* tetragonal Ag₂AlCuSe₄ (I4̄), point defect Oᵢ×, simulation box of 32 atoms: r2SCAN+D3(BJ)-ATM near-Fermi-level density of states (DOS, window half-width ≈ 0.4 eV) 0.617 states/eV per atom
* MnCo2Sn (Fm-3m), Pb substituting for Sn, 1 in 8: BEEF-vdW near-Fermi-level density of states (DOS, window half-width ≈ 0.4 eV) 0.468 states/eV per atom, spin polarisation near the Fermi level 39.43 %, total magnetization of the cell 40.41 μ_B, largest on-site spin moment 3.234 μ_B
* orthorhombic BiSc₃Te₃Y (Amm2): r2SCAN near-Fermi-level density of states (DOS, window half-width ≈ 0.4 eV) 0.678 states/eV per atom, Voigt–Reuss–Hill shear modulus 33.32 GPa, modulus of elasticity (Hill average) 85.22 GPa, E_mix (ref. Sc₄BiTe₃ and Y₄BiTe₃, both Cmmm) 10.22 meV per atom, Hill-averaged Poisson ratio 0.279, aggregate compressional wave velocity V_P 4.160 km s⁻¹
* PtZn7 (Fm-3m), neutral C interstitial, 32-atom cell: r2SCAN near-Fermi-level density of states (DOS, window half-width ≈ 0.4 eV) 0.269 states/eV per atom
* hexagonal HfP₃Rh₆Si (P6̄): LAK near-Fermi-level density of states (DOS, window half-width ≈ 0.4 eV) 0.423 states/eV per atom
* monoclinic AuIrMg₄Ru₂ (C2/m): HSE06 (remark: doubtful: the average over energy may be far from the value at the Fermi level itself, and can even change the other way) near-Fermi-level density of states (DOS, window half-width ≈ 0.4 eV) 0.442 states/eV per atom
* monoclinic Mo₅Nb₅W₂ (C2/m), point defect V_Mo× (next to 2 Mo and 6 Nb), simulation box of 36 atoms: optB88-vdW near-Fermi-level density of states (DOS, window half-width ≈ 0.4 eV) 0.708 states/eV per atom
* trigonal Ba₂Ge₃Mg₆ (P31m), point defect Sn_Ge, 1 out of 9: PBEsol+D3 near-Fermi-level density of states (DOS, window half-width ≈ 0.4 eV) 0.391 states/eV per atom